{"formula": "MoNi2Ga", "sg": "P4/mmm", "xc": "DFT-PBEsol", "lowest zone-center optical phonon frequency (negative if imaginary) [cm⁻¹]": 143.4, "phonon-limited basal-plane resistivity at room temperature [μΩ-cm]": 16.39, "phonon-limited electrical resistivity ρ_c at room temperature [μΩ-cm]": 20.14, "electron-phonon coupling strength λ": 0.499, "electronic mean free path ℓ at room temperature [nm]": 5.272}